First-principles data

Within GGA-PBEsol, trigonal In4GaB3Sb8 (P3m1) is found to have an energy of mixing from InBSb2 and InGaSb2 in the P3m1 structure of 1.635 meV/atom.